First-principles data

Compound & Symmetry & Method & Result \\
\hline
Pt3La2P & Fmmm, #69 & r2SCAN & states at the Fermi level per eV per atom of its element (La 5d) 0.42; states at the Fermi level per eV per atom of its element (La 4f) 0.048; states at the Fermi level per eV per atom of its element (Pt 5d) 0.27; states at the Fermi level per eV per atom of its element (P 3p) 0.25 \\
C40 NbSi2 & - & r2SCAN & resistivity times mean free path along worst axis 20.4 ×10⁻¹⁶ Ω m² \\
Sc3CoAl3Ge2 & P-62m & r2SCAN & plasma frequency 2.82 eV; rms Fermi velocity 4.18 ×10⁵ m/s; resistivity times mean free path 26.8 ×10⁻¹⁶ Ω m²; lowest plasma frequency 2.69 eV; highest plasma frequency 3.07 eV; resistivity times mean free path along best axis 21.5 ×10⁻¹⁶ Ω m² \\
Rb3TeF8 & I-42m, #121 & r2SCAN & electrons per atom (filled shells, F 2p) 5.6; band centre from the valence band top (filled shells, F 2p) -3.84 eV \\
Ca3SeO6 & P21/c & r2SCAN shifted to the HSE06 gap & refractive index at 589 nm (at 24° from c) 1.86; refractive index at 589 nm (at 11° from a) 1.87; refractive index at 589 nm (along b) 1.87 \\
trirutile CoSb2O6 & - & r2SCAN+U shifted to the HSE06 gap & refractive index at long wavelengths 2.02; electronic permittivity 4.09; refractive index at 589 nm 2.08; birefringence at long wavelengths 0.093; birefringence at 589 nm 0.089; onset of direct absorption at 1 per μm 3.12 eV \\
Zn14AgSc & Amm2, #38 & r2SCAN & interband ε2 (0.5 eV) 178; interband ε2 (0.75 eV) 102; interband ε2 (1 eV) 66; interband ε2 (1.25 eV) 47; interband ε2 (1.5 eV) 39; interband ε2 (2 eV) 30 \\
AuPtBa3 & Cmmm, #65 & r2SCAN & interband ε2 (3 eV) 4.9; interband ε2 (5 eV) 5.0 \\
Cr2Fe3Al3 & Immm & r2SCAN & log moment slope with log volume 3.25; hydrostatic bulk modulus 94.4 GPa \\
Ba2CaPd4Ge3 & P-4m2 & r2SCAN & interband ε2 (0.5 eV) 63; interband ε2 (0.75 eV) 51; interband ε2 (1 eV) 24; interband ε2 (1.25 eV) 17; interband ε2 (1.5 eV) 16; interband ε2 (2 eV) 8.2 \\
Rh4CuAl3 & R-3m & r2SCAN & colour CIELAB (L*) 75; colour CIELAB (a*) 5; colour CIELAB (b*) -1; colour CIELAB (C*) 5 \\
La2Rh2Sn & Immm & r2SCAN & electrons per atom (filled shells, Sn 5s) 1.3; band centre from the Fermi level (filled shells, Sn 5s) -7.80 eV; electrons per atom (filled shells, Sn 5p) 2.7; band centre from the Fermi level (filled shells, Sn 5p) -2.58 eV \\
SnGa2Zn2 & I4/mmm, #139 & r2SCAN & mean Bader charge (Zn) -0.11 e; mean Bader charge (Ga) -0.01 e; mean Bader charge (Sn) 0.25 e \\
Ni15CoGe4 & P4/mmm, #123 & r2SCAN & formation energy -0.18 eV/atom \\
Na2S & Pnma, #62 & r2SCAN & nearest neighbours (Na–S) 2.73 Å \\
Ba2Pd6GeB & R-3m & r2SCAN & field gradient Vzz (Ba) -2.73 ×10²¹ V/m²; field gradient's asymmetry (Ba) 0.00; quadrupole coupling size (Ba) 15.6 MHz; highest NQR line (Ba) 7.79 MHz; field gradient Vzz (Pd) -6.87 ×10²¹ V/m²; field gradient's asymmetry (Pd) 0.25 \\